Relaxed structures from a DFT study of these cases:
- tricarbonyl(cycloheptatriene)molybdenum adsorbed on a full inhibitor layer of aniline (bound by aniline → C6H6N* + ½ H2; 2.7 per nm²) on bare W(110)
- the reaction Mo(cht)(CO)3 → Mo(cht)(CO)2* + CO* (Mo(cht)(CO)3 = tricarbonyl(cycloheptatriene)molybdenum) at a full inhibitor layer of aniline (bound by aniline → C6H6N* + ½ H2; 2.7 per nm²) on bare W(110)
- the reaction Mo(cht)(CO)3 → C10H7MoO3* + H* (by C-H scission; Mo(cht)(CO)3 = tricarbonyl(cycloheptatriene)molybdenum) at a full inhibitor layer of aniline (bound by aniline → C6H6N* + ½ H2; 2.7 per nm²) on bare W(110)
- tricarbonyl(cycloheptatriene)molybdenum adsorbed on a full inhibitor layer of aniline (bound by aniline → C6H6N* + ½ H2; 2.7 per nm²), less one molecule per cell, on bare W(110)
- the reaction Mo(cht)(CO)3 → C10H7MoO3* + H* (by C-H scission; Mo(cht)(CO)3 = tricarbonyl(cycloheptatriene)molybdenum) at a full inhibitor layer of aniline (bound by aniline → C6H6N* + ½ H2; 2.7 per nm²), less one molecule per cell, on bare W(110)

They can include metastable forms and reference structures, such as a clean host or a free molecule. Learned potentials proposed many of the starting structures, and made any amorphous part.

A slab (C34H32MoN4O3W84), relaxed in r2SCAN+rVV10 with the first 42 atoms held:
158
Lattice="12.9382 0 0 -5.9863 11.47 0 0 0 30" pbc="T T F"
W 3.862 0.273 6
W 11.586 0.819 6
W 6.373 1.365 6
W 1.159 1.912 6
W 8.883 2.458 6
W 3.669 3.004 6
W -1.545 3.55 6
W 6.179 4.096 6
W 0.965 4.643 6
W 8.69 5.189 6
W 3.476 5.735 6
W -1.738 6.281 6
W 5.986 6.827 6
W 0.772 7.374 6
W 8.497 7.92 6
W 3.283 8.466 6
W -1.931 9.012 6
W 5.793 9.558 6
W 0.579 10.104 6
W -4.635 10.651 6
W 3.09 11.197 6
W 0 0 8.235
W 7.724 0.546 8.235
W 2.51 1.092 8.235
W 10.235 1.639 8.235
W 5.021 2.185 8.235
W -0.193 2.731 8.235
W 7.531 3.277 8.235
W 2.317 3.823 8.235
W 10.042 4.37 8.235
W 4.828 4.916 8.235
W -0.386 5.462 8.235
W 7.338 6.008 8.235
W 2.124 6.554 8.235
W -3.09 7.101 8.235
W 4.635 7.647 8.235
W -0.579 8.193 8.235
W 7.145 8.739 8.235
W 1.931 9.285 8.235
W -3.283 9.832 8.235
W 4.441 10.378 8.235
W -0.772 10.924 8.235
W 3.871 0.272 10.442
W 0.76 7.402 10.434
W 3.287 8.452 10.445
W 0.592 10.107 10.432
W 3.114 11.171 10.42
W 11.592 0.841 10.461
W 6.353 1.363 10.465
W 1.153 1.915 10.525
W 8.888 2.463 10.481
W 3.637 3.012 10.478
W -1.55 3.554 10.453
W 6.2 4.077 10.46
W 0.964 4.647 10.495
W 8.695 5.185 10.48
W 3.46 5.745 10.485
W -1.754 6.29 10.48
W 5.995 6.82 10.461
W 8.493 7.92 10.492
W -1.935 9.02 10.484
W 5.809 9.554 10.518
W -4.629 10.653 10.505
W 7.854 0.531 12.592
W 10.261 1.712 12.605
W 4.843 4.867 12.632
W -0.388 5.518 12.56
W -0.603 8.246 12.629
W -3.286 9.799 12.641
W 4.408 10.416 12.579
W 2.628 1.066 12.694
W 5.03 2.161 12.651
W -0.176 2.771 12.685
W 7.511 3.28 12.716
W 9.99 4.368 12.675
W 7.299 5.993 12.657
W 2.069 6.565 12.66
W -3.042 7.108 12.721
W 4.621 7.632 12.714
W 7.098 8.733 12.703
W 1.925 9.247 12.673
W -0.691 10.934 12.692
W 12.79 0.01 12.828
W 2.284 3.901 12.855
N 6.287 2.162 14.358
N 2.681 5.561 14.411
N 1.005 3.124 14.459
N -2.972 5.698 14.461
C 6.624 0.767 14.558
C 4.054 5.986 14.584
C -5.098 10.383 14.626
C -3.746 11.048 14.583
C 1.014 1.724 14.692
C 2.437 10.531 14.705
C 8.032 0.474 14.766
C 2.29 1.04 14.813
C 5.009 4.919 14.818
C 5.808 7.705 14.822
C 0.045 9.833 14.753
C -0.391 11.227 14.828
C 6.422 5.284 14.864
H 9.075 5.451 14.882
C 6.836 6.653 14.885
C 4.399 7.367 14.878
C 1.472 9.465 14.857
C -0.224 1.075 15.013
H 7.883 9.353 14.988
H -0.808 7.172 15.053
H 3.455 10.322 15.055
H -2.962 10.498 15.115
C 6.675 11.136 15.072
H 6.053 2.657 15.219
H 0.621 3.678 15.222
H -0.652 9.12 15.197
H 8.651 1.193 15.294
H 11.866 1.681 15.314
H 7.092 4.565 15.323
H 2.152 5.472 15.278
H 6.052 8.635 15.32
H 4.725 0.044 15.408
H 4.651 4.058 15.372
C -1.968 5.42 15.423
H 7.748 6.893 15.423
H 3.698 8.007 15.399
H 3.006 1.459 15.512
H 1.725 8.605 15.47
H 5.83 10.635 15.525
C -0.859 6.249 15.615
H 9.975 3.648 16.119
C -2.097 4.289 16.248
C 0.107 5.943 16.576
H 0.935 6.629 16.73
H 0.782 10.546 17.146
O 7.729 3.08 17.168
C -1.137 3.991 17.201
H -1.551 10.484 17.326
O 3.436 3.086 17.416
C -0.017 4.81 17.367
C 6.961 2.472 17.789
H -1.26 3.111 17.823
C 4.257 2.465 17.948
H 0.736 4.571 18.109
C 0.379 10.79 18.123
C -1.02 10.761 18.23
H 2.317 11.448 18.71
Mo 5.675 1.462 18.871
C 1.323 11.248 19.099
H -2.88 11.344 19.089
C -1.834 11.186 19.33
C 5.737 2.907 20.216
C 7.055 0.129 20.41
C 4.581 0.084 20.589
H 7.864 0.601 20.953
O 5.773 3.712 21.041
H 3.842 0.527 21.245
C -0.108 11.099 21.213
H -0.081 10.006 21.307
H 5.944 0.037 22.22

A slab (C34H32MoN4O3W84), relaxed in r2SCAN+rVV10 with the first 42 atoms held:
158
Lattice="12.9382 0 0 -5.9863 11.47 0 0 0 30" pbc="T T F"
W 3.862 0.273 6
W 11.586 0.819 6
W 6.373 1.365 6
W 1.159 1.912 6
W 8.883 2.458 6
W 3.669 3.004 6
W -1.545 3.55 6
W 6.179 4.096 6
W 0.965 4.643 6
W 8.69 5.189 6
W 3.476 5.735 6
W -1.738 6.281 6
W 5.986 6.827 6
W 0.772 7.374 6
W 8.497 7.92 6
W 3.283 8.466 6
W -1.931 9.012 6
W 5.793 9.558 6
W 0.579 10.104 6
W -4.635 10.651 6
W 3.09 11.197 6
W 0 0 8.235
W 7.724 0.546 8.235
W 2.51 1.092 8.235
W 10.235 1.639 8.235
W 5.021 2.185 8.235
W -0.193 2.731 8.235
W 7.531 3.277 8.235
W 2.317 3.823 8.235
W 10.042 4.37 8.235
W 4.828 4.916 8.235
W -0.386 5.462 8.235
W 7.338 6.008 8.235
W 2.124 6.554 8.235
W -3.09 7.101 8.235
W 4.635 7.647 8.235
W -0.579 8.193 8.235
W 7.145 8.739 8.235
W 1.931 9.285 8.235
W -3.283 9.832 8.235
W 4.441 10.378 8.235
W -0.772 10.924 8.235
W 3.872 0.272 10.443
W 0.76 7.403 10.434
W 3.287 8.452 10.444
W 0.591 10.108 10.432
W 3.114 11.17 10.42
W 11.591 0.84 10.462
W 6.351 1.363 10.464
W 1.152 1.915 10.526
W 8.889 2.463 10.481
W 3.637 3.012 10.477
W -1.55 3.552 10.454
W 6.198 4.076 10.46
W 0.963 4.647 10.494
W 8.696 5.184 10.479
W 3.46 5.745 10.485
W -1.753 6.29 10.48
W 5.996 6.82 10.461
W 8.494 7.919 10.495
W -1.934 9.021 10.485
W 5.809 9.554 10.518
W -4.63 10.653 10.506
W 7.852 0.53 12.59
W 10.258 1.713 12.607
W 4.846 4.867 12.633
W -0.389 5.517 12.559
W 7.297 5.992 12.649
W -0.606 8.244 12.632
W -3.282 9.797 12.639
W 4.406 10.416 12.579
W 2.626 1.066 12.688
W 5.029 2.16 12.653
W -0.176 2.771 12.691
W 7.507 3.275 12.714
W 9.988 4.364 12.674
W 2.068 6.567 12.662
W -3.031 7.107 12.725
W 4.622 7.63 12.713
W 7.098 8.732 12.708
W 1.925 9.243 12.672
W -0.687 10.933 12.702
W 12.785 0.009 12.832
W 2.283 3.902 12.85
N 6.283 2.143 14.358
N 2.685 5.565 14.407
C 6.619 0.743 14.549
N 1.011 3.137 14.463
N 9.908 5.694 14.461
C 4.059 5.988 14.583
C -5.105 10.39 14.627
C -3.753 11.057 14.567
C 1.018 1.739 14.699
C 0.077 9.804 14.749
C 2.457 10.529 14.687
C 8.035 0.468 14.751
C 2.295 1.049 14.803
C 5.014 4.921 14.818
H 8.984 5.483 14.822
C 5.809 7.711 14.819
C -0.382 11.191 14.843
C 6.426 5.289 14.858
C 6.841 6.661 14.874
C 4.402 7.369 14.877
C 1.505 9.454 14.851
C -0.222 1.092 15.019
H -0.6 6.782 14.985
H 7.878 9.363 14.997
H 3.479 10.336 15.035
H -2.957 10.499 15.073
C 6.67 11.15 15.075
H 6.075 2.631 15.228
H 0.625 3.697 15.222
H -0.608 9.062 15.169
H 8.635 1.182 15.308
H 11.87 1.699 15.323
H 7.094 4.57 15.326
H 2.18 5.428 15.279
H 6.052 8.638 15.324
H 4.663 4.061 15.378
H 7.748 6.903 15.42
H 3.7 8.011 15.392
H 3.021 1.453 15.504
C -2.124 5.353 15.489
H 1.767 8.603 15.471
H 5.828 10.653 15.538
H -1.236 11.457 15.46
C -0.878 5.969 15.653
H 9.488 3.858 16.282
C 10.448 4.351 16.405
C -0.03 5.589 16.693
H 0.914 6.107 16.826
H 1.418 0.029 17.079
O 2.782 4.013 17.163
H -2.555 10.309 17.239
C -1.642 3.978 17.434
O 6.249 2.009 17.457
C -0.398 4.59 17.585
C 3.007 3.075 17.807
C 5.251 1.778 17.999
C 1.88 0.015 18.059
H 10.981 3.205 18.127
C -2.899 10.777 18.154
H 0.265 4.308 18.394
H 0.497 1.515 18.668
Mo 3.516 1.52 18.886
H -1.001 10.351 19.025
C 1.262 0.844 19.05
C -1.996 10.713 19.265
C 4.113 2.758 20.305
C 1.637 0.981 20.373
C -2.213 11.195 20.541
H 1.151 1.767 20.939
C -3.578 11.411 21.149
O 4.437 3.446 21.171
H -4.137 10.468 21.2
H -1.363 11.195 21.212
H 2.535 0.292 22.172

A slab (C34H32MoN4O3W84), relaxed in r2SCAN+rVV10 with the first 42 atoms held:
158
Lattice="12.9382 0 0 -5.9863 11.47 0 0 0 30" pbc="T T F"
W 3.862 0.273 6
W 11.586 0.819 6
W 6.373 1.365 6
W 1.159 1.912 6
W 8.883 2.458 6
W 3.669 3.004 6
W -1.545 3.55 6
W 6.179 4.096 6
W 0.965 4.643 6
W 8.69 5.189 6
W 3.476 5.735 6
W -1.738 6.281 6
W 5.986 6.827 6
W 0.772 7.374 6
W 8.497 7.92 6
W 3.283 8.466 6
W -1.931 9.012 6
W 5.793 9.558 6
W 0.579 10.104 6
W -4.635 10.651 6
W 3.09 11.197 6
W 0 0 8.235
W 7.724 0.546 8.235
W 2.51 1.092 8.235
W 10.235 1.639 8.235
W 5.021 2.185 8.235
W -0.193 2.731 8.235
W 7.531 3.277 8.235
W 2.317 3.823 8.235
W 10.042 4.37 8.235
W 4.828 4.916 8.235
W -0.386 5.462 8.235
W 7.338 6.008 8.235
W 2.124 6.554 8.235
W -3.09 7.101 8.235
W 4.635 7.647 8.235
W -0.579 8.193 8.235
W 7.145 8.739 8.235
W 1.931 9.285 8.235
W -3.283 9.832 8.235
W 4.441 10.378 8.235
W -0.772 10.924 8.235
W 3.865 0.266 10.436
W 6.203 4.078 10.445
W 0.768 7.405 10.441
W 3.277 8.456 10.45
W 0.588 10.109 10.445
W 11.59 0.845 10.47
W 6.358 1.353 10.458
W 1.155 1.912 10.522
W 8.891 2.465 10.493
W 3.645 3.009 10.483
W -1.56 3.532 10.483
W 0.969 4.644 10.484
W 8.698 5.189 10.468
W 3.467 5.743 10.49
W -1.741 6.291 10.466
W 5.99 6.817 10.461
W 8.482 7.915 10.471
W -1.941 9.008 10.454
W 5.795 9.552 10.508
W -4.638 10.653 10.491
W 3.111 11.197 10.46
W -0.361 5.528 12.548
W 7.762 0.555 12.632
W 7.544 3.275 12.606
W 4.889 4.822 12.642
W 2.112 6.551 12.636
W -3.333 9.778 12.624
W 4.439 10.416 12.574
W -0.82 10.868 12.62
W 2.627 1.065 12.683
W 5.051 2.139 12.663
W -0.148 2.772 12.686
W 9.999 4.425 12.708
W 7.305 5.994 12.658
W -3.048 7.135 12.653
W 4.635 7.627 12.734
W -0.574 8.218 12.679
W 7.083 8.739 12.679
W 1.933 9.275 12.716
W 12.827 -0.001 12.813
W 10.198 1.702 12.863
W 2.279 3.902 12.865
H 11.138 3.134 13.698
N 6.556 1.647 14.223
N 2.655 5.573 14.414
N -2.963 5.829 14.423
C 6.518 0.212 14.471
N 1.092 3.026 14.459
C 4.043 5.934 14.577
C -4.935 10.282 14.638
C 1.762 10.913 14.645
C -3.612 10.973 14.594
C 1.162 1.619 14.652
C 2.433 0.965 14.815
H -0.605 4.709 14.816
C 4.934 4.811 14.815
C 6.354 5.106 14.793
H 9.052 5.839 14.841
C 5.893 7.558 14.797
C 0.472 8.817 14.783
C -0.743 9.607 14.763
C -0.71 11.051 14.786
C 6.871 6.452 14.857
C 4.469 7.292 14.885
C 1.734 9.497 14.901
C -0.045 0.954 15.018
H 6.99 2.132 15.021
H 8.051 9.261 15.018
H 2.598 11.438 15.048
C 9.874 1.73 15.149
C 6.857 11.028 15.084
H 8.887 3.632 15.189
H 6.988 4.332 15.22
H 0.416 7.827 15.22
H -1.619 9.129 15.184
H -2.856 10.433 15.151
H 4.558 0.151 15.348
H 12.073 1.561 15.35
H 0.777 3.528 15.287
H 2.103 5.62 15.267
H 6.197 8.468 15.305
H 4.57 3.961 15.379
C -2.043 6.145 15.447
H 3.822 7.948 15.449
H 3.139 1.401 15.517
C -0.809 5.502 15.543
H 7.701 6.618 15.544
H 6.033 10.51 15.545
H 4.249 11.142 15.491
H 2.483 9.094 15.569
C 9.52 2.987 15.797
C 10.187 0.639 15.993
C -2.391 7.068 16.442
H -3.342 7.589 16.367
C 0.032 5.74 16.629
H 0.954 5.177 16.746
O 5.426 2.319 17.047
C 9.921 3.511 17.014
C 6.574 2.113 17.09
H -0.925 2.991 17.244
H 9.516 4.476 17.3
C 10.519 0.536 17.388
Mo 8.445 1.624 17.415
C -1.539 7.324 17.507
C -0.323 6.654 17.613
C 11.077 2.974 17.82
H 4.542 10.996 17.79
C 1.611 11.399 17.941
O 1.074 10.407 18.201
C 10.74 1.575 18.268
H -1.824 8.049 18.261
H 0.335 6.842 18.452
H -1.705 3.609 18.692
C 8.105 2.395 19.173
H 10.89 1.319 19.31
O 7.949 2.858 20.22

A slab (C34H32MoN4O3W84), relaxed in r2SCAN+rVV10 with the first 42 atoms held:
158
Lattice="12.9382 0 0 -5.9863 11.47 0 0 0 30" pbc="T T F"
W 3.862 0.273 6
W 11.586 0.819 6
W 6.373 1.365 6
W 1.159 1.912 6
W 8.883 2.458 6
W 3.669 3.004 6
W -1.545 3.55 6
W 6.179 4.096 6
W 0.965 4.643 6
W 8.69 5.189 6
W 3.476 5.735 6
W -1.738 6.281 6
W 5.986 6.827 6
W 0.772 7.374 6
W 8.497 7.92 6
W 3.283 8.466 6
W -1.931 9.012 6
W 5.793 9.558 6
W 0.579 10.104 6
W -4.635 10.651 6
W 3.09 11.197 6
W 0 0 8.235
W 7.724 0.546 8.235
W 2.51 1.092 8.235
W 10.235 1.639 8.235
W 5.021 2.185 8.235
W -0.193 2.731 8.235
W 7.531 3.277 8.235
W 2.317 3.823 8.235
W 10.042 4.37 8.235
W 4.828 4.916 8.235
W -0.386 5.462 8.235
W 7.338 6.008 8.235
W 2.124 6.554 8.235
W -3.09 7.101 8.235
W 4.635 7.647 8.235
W -0.579 8.193 8.235
W 7.145 8.739 8.235
W 1.931 9.285 8.235
W -3.283 9.832 8.235
W 4.441 10.378 8.235
W -0.772 10.924 8.235
W 6.206 4.073 10.445
W 0.773 7.397 10.448
W 3.278 8.451 10.449
W 3.854 0.256 10.455
W 11.586 0.849 10.451
W 6.354 1.345 10.465
W 1.152 1.925 10.48
W 8.885 2.466 10.487
W 3.651 3.011 10.474
W -1.569 3.545 10.464
W 0.971 4.646 10.48
W 8.696 5.192 10.473
W 3.468 5.741 10.494
W -1.741 6.297 10.471
W 5.994 6.821 10.473
W 8.481 7.928 10.496
W -1.936 9.007 10.461
W 5.788 9.547 10.503
W 0.587 10.103 10.453
W -4.643 10.641 10.476
W 3.11 11.194 10.458
W 7.763 0.548 12.626
W 2.576 1.105 12.615
W -0.164 2.788 12.649
W 7.542 3.267 12.608
W 4.884 4.798 12.629
W -0.351 5.508 12.563
W 2.129 6.524 12.648
W 4.437 10.398 12.556
W -0.826 10.849 12.646
W 12.869 0.051 12.667
W 5.049 2.124 12.675
W 10.005 4.426 12.704
W 7.309 5.993 12.668
W -3.042 7.136 12.664
W -0.558 8.204 12.684
W 1.955 9.262 12.704
W -3.37 9.794 12.726
W 10.206 1.702 12.84
W 4.642 7.62 12.757
W 7.099 8.771 12.761
W 2.262 3.84 12.863
H 11.149 3.116 13.686
N 6.57 1.621 14.235
N 1.085 2.737 14.436
N 2.652 5.499 14.422
N -2.927 5.809 14.422
C 6.559 0.186 14.479
C 1.213 1.301 14.598
C 4.046 5.845 14.584
C 1.817 10.914 14.648
C -0.649 9.545 14.746
C 2.479 0.68 14.823
H -0.564 4.624 14.812
C 4.936 4.721 14.802
C 6.361 5.001 14.759
C 5.92 7.451 14.801
C 0.589 8.789 14.793
C -4.701 9.875 14.803
C -3.474 10.674 14.831
C -0.656 10.998 14.792
C 0.026 0.545 14.859
H 9.092 5.825 14.85
C 6.891 6.341 14.86
C 4.484 7.205 14.887
C 1.822 9.504 14.907
C 6.98 10.604 14.892
H 7.023 2.107 15.022
H 2.659 11.459 15.014
C 9.963 1.702 15.124
H 12.108 1.095 15.194
H 8.962 3.6 15.245
H 6.992 4.214 15.169
H 0.555 7.797 15.227
H -1.505 9.046 15.175
H 0.836 3.201 15.31
H 4.577 3.855 15.347
H 2.098 5.578 15.271
H 6.236 8.329 15.349
H 6.119 10.125 15.337
H 4.632 0.064 15.408
H 3.215 1.249 15.381
C -1.989 6.096 15.441
H -4.635 8.957 15.38
H 4.374 11.108 15.393
C -0.766 5.426 15.531
H 3.866 7.834 15.515
H 2.619 9.101 15.514
H -2.735 10.239 15.488
H 7.704 6.486 15.573
C 9.617 2.941 15.813
C 10.302 0.589 15.93
C -2.314 7.019 16.444
H -3.257 7.554 16.378
C 0.081 5.645 16.616
H 0.987 5.056 16.728
C 10.064 3.428 17.028
C 6.703 2.072 17.123
O 5.56 2.304 17.096
H -0.796 2.838 17.139
C 10.633 0.439 17.322
Mo 8.57 1.547 17.415
H 9.677 4.385 17.36
C -1.455 7.255 17.506
C -0.251 6.563 17.605
H 4.65 10.889 17.695
C 11.242 2.85 17.77
C 1.721 11.326 17.927
C 10.884 1.457 18.217
O 1.175 10.337 18.183
H -1.725 7.981 18.264
H 0.412 6.732 18.444
H -1.471 3.472 18.636
C 8.27 2.29 19.19
H 11.042 1.186 19.255
O 8.136 2.74 20.245

A slab (C24H24N4W84), relaxed in r2SCAN+rVV10 with the first 42 atoms held:
136
Lattice="12.9382 0 0 -5.9863 11.47 0 0 0 25" pbc="T T F"
W 3.862 0.273 6
W 11.586 0.819 6
W 6.373 1.365 6
W 1.159 1.912 6
W 8.883 2.458 6
W 3.669 3.004 6
W -1.545 3.55 6
W 6.179 4.096 6
W 0.965 4.643 6
W 8.69 5.189 6
W 3.476 5.735 6
W -1.738 6.281 6
W 5.986 6.827 6
W 0.772 7.374 6
W 8.497 7.92 6
W 3.283 8.466 6
W -1.931 9.012 6
W 5.793 9.558 6
W 0.579 10.104 6
W -4.635 10.651 6
W 3.09 11.197 6
W 0 0 8.235
W 7.724 0.546 8.235
W 2.51 1.092 8.235
W 10.235 1.639 8.235
W 5.021 2.185 8.235
W -0.193 2.731 8.235
W 7.531 3.277 8.235
W 2.317 3.823 8.235
W 10.042 4.37 8.235
W 4.828 4.916 8.235
W -0.386 5.462 8.235
W 7.338 6.008 8.235
W 2.124 6.554 8.235
W -3.09 7.101 8.235
W 4.635 7.647 8.235
W -0.579 8.193 8.235
W 7.145 8.739 8.235
W 1.931 9.285 8.235
W -3.283 9.832 8.235
W 4.441 10.378 8.235
W -0.772 10.924 8.235
W -1.56 3.561 10.444
W 0.763 7.399 10.44
W 3.288 8.449 10.441
W 0.59 10.106 10.433
W 3.117 11.169 10.419
W 3.868 0.26 10.457
W 11.591 0.842 10.46
W 6.35 1.362 10.462
W 1.158 1.925 10.5
W 8.894 2.468 10.48
W 3.639 3.006 10.49
W 6.205 4.074 10.461
W 0.966 4.648 10.494
W 8.691 5.186 10.484
W 3.461 5.74 10.489
W -1.753 6.291 10.477
W 5.996 6.824 10.473
W 8.49 7.924 10.501
W -1.925 9.023 10.472
W 5.8 9.548 10.506
W -4.63 10.647 10.495
W 7.857 0.538 12.561
W 10.254 1.728 12.617
W 4.846 4.841 12.63
W -0.382 5.51 12.572
W -0.599 8.23 12.633
W 4.402 10.404 12.567
W 12.855 0.081 12.686
W 2.627 1.058 12.707
W 5.049 2.14 12.66
W -0.203 2.794 12.662
W 7.512 3.278 12.726
W 10 4.377 12.707
W 7.291 6.007 12.667
W 2.086 6.555 12.666
W -3.052 7.127 12.685
W 4.626 7.626 12.731
W 1.933 9.23 12.67
W -3.334 9.794 12.701
W -0.679 10.914 12.707
W 7.118 8.771 12.766
W 2.251 3.859 12.859
N 6.329 2.123 14.366
N 0.998 2.836 14.439
N 2.639 5.539 14.428
N -2.992 5.741 14.426
C 6.703 0.733 14.543
C 1.121 1.407 14.598
C 4.022 5.931 14.591
C 2.554 10.535 14.623
C 8.125 0.475 14.718
C 0.184 9.785 14.731
C -3.457 10.847 14.714
C 4.942 4.832 14.808
C 6.369 5.142 14.797
C 5.848 7.582 14.808
C 1.613 9.451 14.834
C -4.681 9.991 14.77
C -0.287 11.172 14.831
C -0.05 0.63 14.92
C 2.441 0.849 14.85
H -0.714 4.519 14.94
H 9.04 5.704 14.878
C 6.844 6.498 14.861
C 4.421 7.302 14.88
C 6.98 10.692 14.927
H 3.589 10.35 14.952
H 6.076 2.593 15.237
H 7.031 4.393 15.226
H -0.483 9.029 15.16
H -2.619 10.399 15.239
H 11.995 1.131 15.271
H 8.739 1.189 15.263
H 0.751 3.315 15.303
H 4.57 3.967 15.349
H 2.075 5.621 15.271
H 6.144 8.471 15.346
C -2.04 6.109 15.413
H 3.76 7.959 15.434
H -4.57 9.114 15.405
H 6.142 10.175 15.374
H 3.087 1.375 15.549
H 7.701 6.691 15.503
H 1.884 8.617 15.473
H -1.11 11.427 15.491
C -0.85 5.399 15.573
H -3.226 7.737 16.158
C -2.307 7.174 16.283
C 0.043 5.738 16.588
H 0.928 5.132 16.759
C -1.403 7.524 17.274
C -0.217 6.809 17.432
H -1.625 8.358 17.929
H 0.478 7.068 18.22

A slab (C34H32MoN4O3W84), relaxed in r2SCAN+rVV10 with the first 42 atoms held:
158
Lattice="12.9382 0 0 -5.9863 11.47 0 0 0 30" pbc="T T F"
W 3.862 0.273 6
W 11.586 0.819 6
W 6.373 1.365 6
W 1.159 1.912 6
W 8.883 2.458 6
W 3.669 3.004 6
W -1.545 3.55 6
W 6.179 4.096 6
W 0.965 4.643 6
W 8.69 5.189 6
W 3.476 5.735 6
W -1.738 6.281 6
W 5.986 6.827 6
W 0.772 7.374 6
W 8.497 7.92 6
W 3.283 8.466 6
W -1.931 9.012 6
W 5.793 9.558 6
W 0.579 10.104 6
W -4.635 10.651 6
W 3.09 11.197 6
W 0 0 8.235
W 7.724 0.546 8.235
W 2.51 1.092 8.235
W 10.235 1.639 8.235
W 5.021 2.185 8.235
W -0.193 2.731 8.235
W 7.531 3.277 8.235
W 2.317 3.823 8.235
W 10.042 4.37 8.235
W 4.828 4.916 8.235
W -0.386 5.462 8.235
W 7.338 6.008 8.235
W 2.124 6.554 8.235
W -3.09 7.101 8.235
W 4.635 7.647 8.235
W -0.579 8.193 8.235
W 7.145 8.739 8.235
W 1.931 9.285 8.235
W -3.283 9.832 8.235
W 4.441 10.378 8.235
W -0.772 10.924 8.235
W 3.873 0.275 10.442
W -1.547 3.552 10.449
W 6.189 4.078 10.443
W 0.76 7.403 10.431
W 3.287 8.45 10.44
W 0.59 10.106 10.431
W 3.113 11.18 10.432
W 11.591 0.839 10.46
W 6.358 1.372 10.48
W 1.154 1.914 10.525
W 8.893 2.462 10.512
W 3.643 3.012 10.475
W 0.968 4.648 10.489
W 8.686 5.181 10.486
W 3.461 5.745 10.488
W -1.754 6.285 10.472
W 5.993 6.819 10.463
W 8.49 7.922 10.479
W -1.935 9.02 10.478
W 5.804 9.555 10.512
W -4.632 10.653 10.502
W 10.273 1.699 12.645
W 4.869 4.846 12.632
W -0.379 5.523 12.554
W 7.295 6.017 12.638
W -0.616 8.219 12.632
W 1.935 9.244 12.646
W -3.294 9.791 12.622
W 4.405 10.418 12.587
W 7.848 0.5 12.655
W 2.627 1.049 12.696
W 5.024 2.153 12.681
W -0.163 2.787 12.667
W 10.059 4.408 12.731
W 2.069 6.557 12.666
W -3.059 7.126 12.701
W 4.614 7.63 12.7
W 7.085 8.739 12.71
W -0.692 10.925 12.68
W 12.783 0.014 12.822
W 7.523 3.252 12.778
W 2.295 3.897 12.848
C 9.141 3.07 14.14
N 6.16 2.023 14.418
N 1.054 3.084 14.431
N 2.66 5.555 14.417
N -2.952 5.838 14.449
C 6.503 0.618 14.574
C 4.032 5.984 14.577
C 0.009 9.672 14.634
C -5.106 10.358 14.613
C -3.746 11.005 14.571
C 1.055 1.683 14.664
C 7.908 0.334 14.801
C 2.319 0.989 14.819
C 4.991 4.921 14.817
C 6.397 5.3 14.843
C 5.772 7.715 14.821
C 1.433 9.333 14.828
C 2.361 10.419 14.772
C -0.486 11.049 14.815
H 9.108 5.655 14.933
C 6.808 6.672 14.863
C 4.37 7.363 14.871
C -0.198 1.058 14.993
H -0.673 8.896 14.999
H 7.86 9.327 14.976
H 3.379 10.244 15.133
H -2.972 10.429 15.087
C 6.681 11.123 15.066
H 0.725 3.653 15.204
H 8.504 1.07 15.318
H 11.897 1.677 15.281
H 6.021 2.522 15.294
H 7.081 4.583 15.292
H 2.114 5.546 15.278
H 6.009 8.638 15.337
O 9.327 2.844 15.37
H -1.237 4.054 15.364
H 4.653 4.068 15.395
H 7.7 6.907 15.431
H 3.658 8 15.38
H 1.659 8.448 15.414
H 3.042 1.394 15.522
C -1.966 6.043 15.468
H 5.833 10.629 15.52
H -1.333 11.266 15.457
C -1.103 5.016 15.845
H -2.636 8.023 15.913
C -1.921 7.248 16.172
H 10.586 0.594 16.636
C -0.161 5.217 16.855
H 0.49 4.405 17.166
C -0.986 7.448 17.177
C 6.921 3.03 17.437
H 2.583 11.195 17.448
O 5.756 3.013 17.527
Mo 8.861 3.02 17.502
C 8.639 4.925 17.493
O 8.48 6.084 17.54
C -0.085 6.44 17.51
C 10.229 1.004 17.577
H -0.993 2.288 17.557
H -0.958 8.396 17.702
C 9.049 0.491 18.047
C 11.001 2.114 18.061
H 0.646 6.596 18.294
C 10.631 3.07 19.022
H -1.607 3.888 19.16
C 8.467 0.802 19.396
H 7.484 0.336 19.472
C 8.306 2.302 19.566
C 9.389 3.194 19.702
H 7.387 2.619 20.049
H 9.086 0.377 20.197
H 9.237 4.122 20.242
